Computed values

formula  space group  case  method  result
RbTlCdSe2  C2/m  As substituting for Se (3-fold site), 1 in 12  HISS  calculated gap between filled and empty levels 1.116 eV; net spin moment of the cell 1 μB; largest spin moment on one atom 0.390 μB
TlLi2ICl2  I-42m  -  hybrid DFT (HSE06)  calculated band gap 3.95 eV